First-principles data

Al5P4As in Imm2 (at 4 GPa) was studied in DD-r2SCANH, where its calculated minimum direct energy gap equals 2.260 eV.